Computed values

Pt4Mg3Sc2 (C2/m, no. 12); DFT-r2SCAN; elastic constant (C44) 37.9 GPa; elastic constant (C55) 43.3 GPa; elastic constant (C66) 72.0 GPa; elastic constant (C15) 21.5 GPa; elastic constant (C25) -17.1 GPa; elastic constant (C35) -20.5 GPa
Ga8CoLu2 (P4/mmm, no. 123); DFT-r2SCAN; elastic constant (C11) 176 GPa; elastic constant (C12) 41.6 GPa; elastic constant (C13) 51.0 GPa; elastic constant (C33) 173 GPa; elastic constant (C44) 50.6 GPa; elastic constant (C66) 48.4 GPa
Ta5Ge (Cmmm, no. 65); DFT-r2SCAN; elastic constant (C11) 281 GPa; elastic constant (C12) 142 GPa; elastic constant (C13) 165 GPa; elastic constant (C22) 316 GPa; elastic constant (C23) 165 GPa; elastic constant (C33) 271 GPa
MgCu2F6 (Pnnm, no. 58); DFT-r2SCAN; elastic constant (C44) 31.0 GPa; elastic constant (C55) 31.6 GPa; elastic constant (C66) 29.7 GPa